Calculations on Sc4PdPt2Ga in R-3m (-0.75% uniaxial strain along [0001]) with GGA-PBEsol yield a cell volume per atom of 17.5 Å³/atom.
Calculations on CoPd₂ZrSi₄ in Pm with r²SCAN yield a mean distance d_avg of the 6 nearest atoms from the Co site of 2.270 Å.